Task: estimate the DD-PBE0 on HSE06 geometries result for the vacancy–calcium complex (V_O–Ca_Hf) in monoclinic HfO2 (#14) (charge -1, spin 1/2, on the O site with 3 Hf at a mean 2.08 Å, about C1 symmetry, nucleus: Hf with 6 O at 2.03 to 2.22 Å, with the most spin).
Answer: Voronoi atomic spin population ρ 0.320 electrons